PBEsol+D3(BJ) run on strontium orthogermanate in Ama2 finished: total-energy difference E − E_P21/c = 57.45 meV atom⁻¹
rigid-ion Morse (force field) run on anatase-type ZrO2 in I41/amd finished: total-energy difference E − E_P21/c = 43.11 meV atom⁻¹
MACE-MPA-0 (machine-learned potential) run on germanium dioxide in I4_1/amd finished: total-energy difference E − E_P21/c = 61.22 meV atom⁻¹